Calculated properties

tetragonal Tl₄SiS₄ in I4̄, no. 82 by r2SCAN+rVV10 -> total magnetic moment per atom 0.00 μB per atom
hexagonal K₂Ba₂Pt in P6₃/mmc, no. 194, wavelength: 633, thickness: 10 by r2SCAN meta-GGA -> b* value 14, metric chroma (C*) 35, fraction of incident solar radiation absorbed by a flat surface 46 %, luminous transmittance T_lum at a film thickness of 10 nm 83 %, width of the energy window where the principal components of Re ε differ in sign 0.00 eV